Q: What does DFT (r2SCAN) give for CsRbHOBr (space group Cm) (remark: doubtful: the cells may differ in a second way, such as a distortion that only some of them made, so their differences needn't come from the stated change)?
A: The static relative permittivity is 8.0.

Q: What does DFT (PBEsol) give for Rb4AuICl2 (space group P2/m)?
A: The static relative permittivity is 5.9.